At the HSE06 level, triclinic SrLaTa2O3N3 (P1) shows a calculated least direct gap of 2.06 eV.
According to HSE06, brownmillerite Sr2In2O5 has a calculated least direct gap of 2.32 eV and a calculated band gap with spin-orbit coupling of 2.32 eV.
According to HSE06, orthorhombic Na2PdSe2 (Cmc21) has a calculated least direct gap of 2.13 eV and a calculated band gap with spin-orbit coupling of 1.52 eV.
According to HSE06, Li3PS4 (I-42m) has a calculated least direct gap of 4.04 eV.
According to HSE06, cubic Sr4Al6O12Se (I-43m) has a calculated least direct gap of 4.12 eV.
Experimentally, Si (Fd-3m) has a smallest direct gap of 3.38 eV (298 K, approximate, transition at zone centre, electromodulation reflectance) and a density of 2.33 g/cm³ (bulk). According to HSE06, diamond cubic Si (Fd-3m) has a calculated least direct gap of 3.31 eV, a density of 2.32 g/cm³ and an energy above competing phases of 0 meV/atom.
According to HSE06, pyrochlore yttrium pyrogermanate (Fd-3m) has a calculated least direct gap of 5.31 eV.
When Mg3Al2Si3O12 (Ia-3d) is measured, the band gap is 8.7 eV (pyrope, 300 K, normal-incidence specular reflectance). According to HSE06, Mg3Al2Si3O12 garnet has a calculated least direct gap of 7.11 eV.
According to HSE06, orthorhombic BaPbOTe (Pnma) has a calculated least direct gap of 1.99 eV.
At the HSE06 level, orthorhombic Si2(CN2)N2 (Aea2) shows a calculated least direct gap of 5.86 eV, a density of 2.23 g/cm³ and an energy above competing phases of 99 meV/atom.
According to HSE06, Ga2SiSe (I-42d) has a calculated least direct gap of 1.92 eV.
According to HSE06+D3, tetragonal BaZnPF (P4/nmm) has a calculated least direct gap of 1.22 eV, a calculated band gap with spin-orbit coupling of 1.19 eV, a density of 5.38 g/cm³ and an energy above competing phases of -8 meV/atom.